compound  system  functional  remark  result
isolated slab with 12 metal-atom layers built from bulk non-polar Pbcn ZrO2 in the (011) orientation  indices in the a, b, c = 5.0, 5.6, 5.2 Å setting, adsorbate-free  r2SCAN+rVV10  not checked against measurements; the Pbcn crystal isn't quite a minimum; the film left that phase as it relaxed, and what it became depends on the search; the k-mesh can miss a band edge  VBM depth below the mean vacuum level of the two faces 6.08 eV; mean electron affinity of the two faces 1.81 eV; calculated energy band gap (counting any surface states) 4.26 eV
vacuum-separated Hf0.5Zr0.5O2 (112) slab containing 8 cation planes and constructed from the tetragonal structure (space group P42/nmc)  indices based on a 3.6 × 3.6 × 5.2 Å unit cell, layered Hf/Zr ordering, 1 adsorbed H2O per face, 37 Å² surface cell  one-shot HSE06 on r2SCAN+rVV10 orbitals and geometries  not checked against measurements; it may have no barrier to the lower form; sensitive to the arrangement of H; only metastable; the k-mesh can miss a band edge  E_vac − E_VBM at the surface with the higher E_vac 8.34 eV; ionisation energy on the lower-vacuum-level side 8.12 eV; depth of the conduction band minimum below the higher of the two surface vacuum levels 2.64 eV; electron affinity (EA) on the lower-vacuum-level side 2.42 eV; calculated energy band gap (counting any surface states) 5.70 eV
free-standing HfO2 slab (parent phase: monoclinic P21/c, orientation: (110), cation layers: 7)  before adsorption  HSE06 on r2SCAN+rVV10 geometries  this method missed its lab check; the k-mesh can miss a band edge  ionization energy from the bulk VBM at the surface with the higher vacuum level 6.93 eV; ionization energy (IE) from the bulk VBM to the lower of the two faces' vacuum levels 6.88 eV